Compound, Symmetry, Method, Remark, Result
ordered In0.5Al0.5As0.75P0.25, Pmm2, PET-OMat-S (machine-learned potential), -, E_f -0.36 eV per atom
Ta2NbSn2, P4/mbm, DFT (PBEsol), -, DOS within ~0.2 eV of EF 0.631 states/eV per atom
Cd3Pt6CoNi2, C2/m, MACE-MPA-0 (machine-learned potential), -, G_Hill 59.27 GPa; Young's modulus E in the Hill approximation 158.8 GPa; νH 0.340; longitudinal wave speed cL in a polycrystal 4.034 km/s; polycrystalline shear wave velocity 1.988 km/s; Debye temperature ΘD from the average sound velocity 266.3 K
ordered In0.5Ga0.5P0.25As0.75, R3m, r2SCAN meta-GGA, without LO-TO splitting, ω_max(Γ) 328 cm-1
BaSi3In, Fmm2, r2SCAN meta-GGA, -, computed band gap 0.00 eV
TlInSe2O6F2, Pm, r2SCAN meta-GGA, -, orientationally averaged effective hole mass (harmonic average) 1.425 m_e; max. Γ phonon freq. (computed cell) 848.0 cm-1
K3LiO2, Ibam, HSE06 hybrid DFT, -, softest optical mode frequency at q = 0 (negative if unstable) 23.67 cm-1
TlCdInBr6, P312, DFT-LDA, doubtful: it relaxed to a cell whose proportions differ from the given one's by over 8%, E_f -1.29 eV per atom